{"formula": "Cl on the Ni site at the (111) twin boundary in MnP-type NiSi", "case": "0.88 solutes per nm² of boundary", "xc": "r²SCAN", "remark": "not checked against measurements", "segregation energy at the most favorable site relative to the corresponding bulk NiSi site, negative if segregating [eV]": -1.81}